First-principles data

Task: estimate the PET-OMat-S (machine-learned potential) result for Ga on the Cu site in Ca2CuO3 [Immm] (site fraction 1/5).
Answer: substitution energy -1.09 eV

Task: estimate the r²SCAN result for a neutral Ge vacancy (site 2 of 6) in Ge2SiC [Pm] (24-atom host supercell).
Answer: density of states within about 0.4 eV of the Fermi level 0.136 states/eV per atom

Task: estimate the r²SCAN result for IrPt7Ni2 [Cm].
Answer: density of states within about 0.4 eV of the Fermi level 1.030 states/eV per atom, spin polarisation near the Fermi level -5.55 % and largest spin moment on one atom 1.072 μB

Q: What does rVV10 give for Bi on the S site (site 3 of 4) in Pt4S4Se3Te [Pm] (site fraction 1/8)?
A: The substitution energy is 0.60 eV.

Q: What does LDA give for Se on the P site (site 1 of 6) in InAlP2 [Cm] (site fraction 1/18) (remark: doubtful: it includes the strain energy of another functional's geometry)?
A: The substitution energy is 0.33 eV.

Q: What does HSE06 give for Pb substituting for Cu (site 2 of 2) in Cu2SnS3 [Cc] (1 in 12)?
A: The calculated widest gap near the Fermi level is 0.561 eV and the calculated gap between filled and empty levels is 0.000 eV.

Task: estimate the r²SCAN result for Cu3AlS4 [I-42m].
Answer: lattice constant a 5.212 Å and lattice constant c 10.54 Å

Task: estimate the HSE06 result for a neutral Au vacancy in Ca3Pd2Au [Cmmm] (24-atom host supercell).
Answer: density of states within about 0.4 eV of the Fermi level 0.306 states/eV per atom